gallium(III) antimonide (GaSb) [F-43m], under equibiaxial tensile strain in the (100) plane, relaxed along the normal by r²SCAN -> lowest phonon frequency at 14% biaxial strain (small-supercell wavevectors, translational modes excluded, negative if imaginary) 1.43 THz
CuI [F-43m], in shear on (111) along [-1-12], other stresses relaxed by r²SCAN -> lowest phonon frequency at 28% shear strain (small-supercell wavevectors, translational modes excluded, negative if imaginary) 0.80 THz
W5Si3 [I4/mcm], W5Si3-type structure, in shear on (010) along [001], other stresses relaxed by r²SCAN -> frequency of the softest zone-centre optical mode under 21% shear strain (negative values denote imaginary modes) 2.21 THz
tantalum trialuminide (TaAl3) [I4/mmm], tI8 D0₂₂, shear loading on (001) toward [010], all other stresses relaxed by r²SCAN -> lowest phonon frequency at 14% shear strain (small-supercell wavevectors, translational modes excluded, negative if imaginary) 2.66 THz, lowest phonon frequency at 21% shear strain (small-supercell wavevectors, translational modes excluded, negative if imaginary) 0.63 THz
RuSi [Pm-3m], in shear on (112) along [-1-11], other stresses relaxed by r²SCAN (remark: past the first instability in r2SCAN) -> lowest phonon frequency at 17.5% shear strain (small-supercell wavevectors, translational modes excluded, negative if imaginary) -1.33 THz
RhSi [P213], B20 structure, in shear on (001) along [100], other stresses relaxed by r²SCAN -> frequency of the softest zone-centre optical mode under 15.8% shear strain (negative values denote imaginary modes) 2.92 THz
hafnium disulphide (HfS2) [P-3m1], 1T, uniaxial stress, tensile along [0001], other stress components fully relaxed by r2SCAN+rVV10 -> frequency of the softest non-translational phonon mode in a small supercell under 8.8% tensile strain (negative values denote imaginary modes) 0.35 THz
ZrB2 [P6/mmm], AlB2-type structure, in tension along [0001], other stresses relaxed by r²SCAN -> frequency of the softest non-translational phonon mode in a small supercell under 25% tensile strain (negative values denote imaginary modes) 2.27 THz
nickel monogermanide (NiGe) [Pnma], structure type MnP, lattice parameters b < a < c, [010] tensile test under uniaxial stress conditions by r²SCAN -> frequency of the softest non-translational phonon mode in a small supercell under 11.2% tensile strain (negative values denote imaginary modes) 1.95 THz
iridium monosilicide (IrSi) [Pnma], structure type MnP, lattice parameters b < a < c, [100] tensile test under uniaxial stress conditions by r²SCAN -> frequency of the softest non-translational phonon mode in a small supercell under 5.6% tensile strain (negative values denote imaginary modes) 0.57 THz
barium difluoride (BaF2) [Fm-3m], C1 fluorite lattice, fully relaxed shear along [11-2] on the (111) plane by r²SCAN -> lowest phonon frequency at 21% shear strain (small-supercell wavevectors, translational modes excluded, negative if imaginary) 1.72 THz, lowest phonon frequency at 24.5% shear strain (small-supercell wavevectors, translational modes excluded, negative if imaginary) 1.63 THz
ruthenium oxide (RuO2) [P42/mnm], rutile-type structure, shear on (010) along [001], other stresses relaxed by r²SCAN (remark: run without spin, though a magnetic state lies lower at the highest stress; past the first instability in r2SCAN) -> lowest phonon frequency at 26.2% shear strain (small-supercell wavevectors, translational modes excluded, negative if imaginary) -2.31 THz
cadmium(II) telluride (CdTe) [F-43m], under equibiaxial tensile strain in the (110) plane, relaxed along the normal by r²SCAN (remark: past the first instability in r2SCAN) -> lowest phonon frequency at 12% biaxial strain (small-supercell wavevectors, translational modes excluded, negative if imaginary) -0.31 THz, lowest phonon frequency at 14% biaxial strain (small-supercell wavevectors, translational modes excluded, negative if imaginary) -1.09 THz
beryllium (Be) [P63/mmc], under uniaxial tension along [0001], all other stress components relaxed by r²SCAN -> frequency of the softest non-translational phonon mode in a small supercell under 12.5% tensile strain (negative values denote imaginary modes) 3.06 THz
SiO2 [P42/mnm], rutile-type structure, in tension along [001], other stresses relaxed by r²SCAN -> frequency of the softest non-translational phonon mode in a small supercell under 12.5% tensile strain (negative values denote imaginary modes) 6.27 THz, frequency of the softest non-translational phonon mode in a small supercell under 15% tensile strain (negative values denote imaginary modes) 3.02 THz
ZrAl3 [I4/mmm], D023 structure, in tension along [001], other stresses relaxed by r²SCAN (remark: past the first instability in r2SCAN) -> frequency of the softest non-translational phonon mode in a small supercell under 15% tensile strain (negative values denote imaginary modes) -0.75 THz
zirconium(IV) sulfide (ZrS2) [P-3m1], 1T, uniaxial stress, tensile along [0001], other stress components fully relaxed by r2SCAN+rVV10 -> frequency of the softest non-translational phonon mode in a small supercell under 8.8% tensile strain (negative values denote imaginary modes) 0.45 THz